Computed values

| Crystal | Case | Functional | Remark | Result |
|---|---|---|---|---|
| OH-terminated α-cristobalite SiO₂(101) with 4.9 OH nm⁻² as single silanols | reaction O-SiH2(SiH3)* + H2O → O-SiH2(OH)* + SiH4 (co-reactant's ligand exchange; following O-H* + Si3H8 → O-SiH2(SiH3)* + SiH4; the grafted Si is bonded to one O of the surface), 1.63 nm² supercell | transition-state theory on r2SCAN+rVV10 | this method missed its lab check on barriers | log10 of the rate constant (s⁻¹) for reaction from the adsorbed state at 300 °C -1.1; log10 of the rate constant (s⁻¹) for reaction from the adsorbed state at 400 °C 0.7 |
| β-Si3N4(0001) with 6.0 NH2 and 6.0 NH per nm² | reaction N-H* + [Cu(iPr-amd)]2 → N-Cu2(iPr-amd)* + HiPr-amd (first ligand exchange; iPr-amd = N,N'-diisopropylacetamidinato), 1.50 nm² cell | transition-state theory on rev-vdW-DF2//r2SCAN+rVV10 | r2SCAN+rVV10 missed its lab check on barriers; crowded by its periodic images; the products lie above the transition state | log10 of the rate constant (s⁻¹) for reaction from the adsorbed state at 100 °C 1.9; log10 of the rate constant (s⁻¹) for reaction from the adsorbed state at 200 °C 4.2; log10 of the rate constant (s⁻¹) for reaction from the adsorbed state at 300 °C 5.7; log10 of the rate constant (s⁻¹) for reaction from the adsorbed state at 400 °C 6.8 |